Calculated properties

WC gives a (10-10)-oriented SrNiCu2 surface [R-3m] (5.9 Å slab) (remark: doubtful) a DOS near E_F (about ±0.2 eV) of 0.685 states/eV per atom.

DFT-PBEsol predicts that the (001) surface of Pb2HgF6 [Immm] (12.2 Å film) has an electron affinity χ of 3.5 eV.

DFT-PBEsol gives neutral oxygen at an interstitial site in Cs2Pd2CoS4 [Fmmm] (36-atom simulation cell) a total spin moment per cell of 4 Bohr magnetons and a maximum spin magnetic moment on a single atom of 0.974 Bohr magnetons.

TASK gives N substituting for C in Y6C2PS3 [C2/m] (1 in 6) a DOS near E_F (about ±0.4 eV) of 0.188 states/eV per atom.